First-principles data

an Al vacancy near the interface of Si3N4 on the polar faces of Al0.25Ga0.75N (3.2 Å into the Al0.25Ga0.75N from interface 1, the metal face, (0001), of Al0.25Ga0.75N against Si3N4, at a site bonded to 4 N) was studied in TASK (remark: one site in one model; the defect moves or rebonds away from this site; the same calculation in HSE06 missed its lab check), where its ε(0/-1) − E_VBM, Al0.25Ga0.75N equals 0.94 eV and its ε(-1/-2) − E_VBM, Al0.25Ga0.75N equals 1.30 eV.

Within TASK, aluminum on the silicon site near the interface of SiO2 on polar-face Al0.25Ga0.75N (interface 2 between Al0.25Ga0.75N (N face, (000-1)) and amorphous SiO2, 5.7 Å into the SiO2, 4 O nearest neighbours) (remark: one site in one model; a metastable level in HSE06; includes a wider rearrangement of the stack; involves a charge at which the stack's own anions bond to each other; not converged with the cell's size; the same calculation in HSE06 missed its lab check) is found to have an ε(+2/+1) − E_VBM, Al0.25Ga0.75N of 0.06 eV.